Crystal & Symmetry & System & Method & Result \\
\hline
LaZnSi & I-4m2 & - & GGA-PBEsol & basal-plane ρλ 24.77 10⁻¹⁶ Ω m²; Poisson's ratio (Voigt–Reuss–Hill average) 0.212; longitudinal wave speed cL in a polycrystal 5.201 km/s; transverse elastic wave velocity in the polycrystal 3.145 km/s; Debye characteristic temperature from elastic data 371.9 K \\
V2CuC & R3m & on the lattice of V2RhC & GGA-PBEsol & basal-plane ρλ 8.100 10⁻¹⁶ Ω m²; ρ0λ along c 9.941 10⁻¹⁶ Ω m² \\
Ta2Mo3 & I4/mmm & - & GGA-PBEsol & basal-plane ρλ 7.029 10⁻¹⁶ Ω m²; ρ0λ along c 9.014 10⁻¹⁶ Ω m²; Poisson's ratio (Voigt–Reuss–Hill average) 0.315; longitudinal wave speed cL in a polycrystal 5.450 km/s; transverse elastic wave velocity in the polycrystal 2.833 km/s; Debye characteristic temperature from elastic data 373.6 K \\
Ti3Rh2Ag & P4/mmm & - & r²SCAN & basal-plane ρλ 10.46 10⁻¹⁶ Ω m²; ρ0λ along c 16.77 10⁻¹⁶ Ω m² \\
TaNbCN & R3m & - & r²SCAN & basal-plane ρλ 6.828 10⁻¹⁶ Ω m²; ρ0λ along c 22.09 10⁻¹⁶ Ω m² \\
ZrAgSn & I4mm & - & r2SCAN+D3(BJ)-ATM & basal-plane ρλ 10.75 10⁻¹⁶ Ω m²; ρ0λ along c 21.47 10⁻¹⁶ Ω m² \\
TiTaWPt & P4mm & - & vdW-DF2 & basal-plane ρλ 11.53 10⁻¹⁶ Ω m²; ρ0λ along c 12.60 10⁻¹⁶ Ω m² \\
hcp Cd & P63/mmc & at 1.5 GPa & r²SCAN & basal-plane ρλ 12.33 10⁻¹⁶ Ω m²; ρ0λ along c 11.92 10⁻¹⁶ Ω m² \\
Mo2RuNi & I4/mmm & - & r²SCAN & basal-plane ρλ 6.992 10⁻¹⁶ Ω m²; ρ0λ along c 10.12 10⁻¹⁶ Ω m²; relative energy vs. the P4/mmm polymorph 10.82 meV per atom \\
TaAu3 & P4/mmm & - & GGA-PBEsol & basal-plane ρλ 7.354 10⁻¹⁶ Ω m²; ρ0λ along c 13.46 10⁻¹⁶ Ω m² \\
RuRh3 & I4/mmm & - & r²SCAN & basal-plane ρλ 3.769 10⁻¹⁶ Ω m²; ρ0λ along c 4.302 10⁻¹⁶ Ω m² \\
V2AgCu & P4mm & - & r²SCAN & basal-plane ρλ 7.022 10⁻¹⁶ Ω m²; ρ0λ along c 12.59 10⁻¹⁶ Ω m² \\